Formula & Space group & Case & Method & Remark & Result \\
\hline
ZrTi2CrC4 & C2/m & -0.5% isotropic strain within the (001) plane & PET-OMat-S (machine-learned potential) & - & strain energy 0.806 meV per atom; average in-plane stress (tensile positive) -2.451 GPa \\
Pb2TiSnO6 & Pmm2 & +2.4% biaxial strain in the (001) plane, other dimensions held & SevenNet-0 (machine-learned potential) & - & strain energy 13.75 meV per atom; average in-plane stress (tensile positive) 6.253 GPa \\
Cd2ZnS3 & I-4m2 & -3% biaxial strain in the (001) plane & DFT-PBE & - & strain energy 8.695 meV per atom; average in-plane stress (tensile positive) -1.915 GPa \\
MgCdZn2O4 & Amm2 & [001]–[010] shear strain: +0.75% & PET-OMat-S (machine-learned potential) & - & strain energy 0.064 meV per atom; σ_shear 0.170 GPa \\
Co2NiSi6 & I4/mmm & uniaxial [110] strain of -1% & PET-OMAD-S (machine-learned potential) & - & strain energy 0.635 meV per atom; tension-positive uniaxial stress -1.670 GPa \\
Mo4SSe3Te4 & Pm & uniaxial [010] strain of -1.6% & r2SCAN+rVV10 & - & strain energy 2.895 meV per atom; tension-positive uniaxial stress -2.496 GPa \\
HfZr3CN3 & Amm2 & -3.6% strain along [001], no Poisson relaxation & PET-OMat-S (machine-learned potential) & - & strain energy 27.52 meV per atom; tension-positive uniaxial stress -21.74 GPa \\
Nb2TiVSi4 & Pmm2 & +2.4% uniaxial strain along [100] & MACE-MPA-0 (machine-learned potential) & doubtful: it relaxed to a cell whose proportions differ from the given one's by over 8% & strain energy 1.668 meV per atom; tension-positive uniaxial stress 1.538 GPa \\
2H-ZnSe & - & +1.5% (0001) biaxial strain, out-of-plane dimension fixed & PET-MAD-S 1.6 (machine-learned potential) & - & strain energy 4.444 meV per atom; average in-plane stress (tensile positive) 2.021 GPa \\
Ag3Cu3Sn2 & Pmm2 & -0.75% isotropic strain within the (100) plane & DFT (LDA) & doubtful & strain energy 0.810 meV per atom \\
SnGeSi4O12 & C2 & -2.4% (001) biaxial strain, out-of-plane dimension fixed & MS2 & doubtful: it includes the strain energy of another functional's geometry & strain energy 4.290 meV per atom \\
PbAl2ZrO6 & Imm2 & -1.5% biaxial strain in the (010) plane & DFT-PBEsol & - & strain energy 4.875 meV per atom; average in-plane stress (tensile positive) -4.966 GPa \\
SnGeO4 & Cmmm & -1.2% uniaxial strain along [010] & DFT-PBEsol & - & strain energy 2.139 meV per atom; tension-positive uniaxial stress -5.082 GPa \\
GeSi3 & R3m & -2.4% isotropic strain within the (0001) plane & MACE-MPA-0 (machine-learned potential) & - & strain energy 14.65 meV per atom; average in-plane stress (tensile positive) -4.798 GPa \\
InGaSb2 & P3m1 & -1% uniaxial strain along [11-20] & DFT-PBEsol & - & strain energy 0.650 meV per atom; tension-positive uniaxial stress -0.635 GPa \\
BaAlBO3F2 & P-62c & -1.5% uniaxial strain along [0001] & DFT-PBEsol & - & strain energy 1.290 meV per atom; tension-positive uniaxial stress -1.345 GPa \\